Computed values

rev-vdW-DF2 predicts that TaCp(CO)2 adsorbed on Si-terminated TaSi2(10-12) (remark: the surface itself rearranges) has a minimum adsorbate–surface Ta–Si distance of 2.54 Å, a d_min(Ta_ads-Ta_surf) of 3.15 Å, a minimum adsorbate–surface C–Si distance of 2.09 Å, a minimum adsorbate–surface C–Ta distance of 2.20 Å, a minimum adsorbate–surface O–Ta distance of 2.04 Å and a longest tantalum-carbon bond length in the adsorbate of 2.42 Å.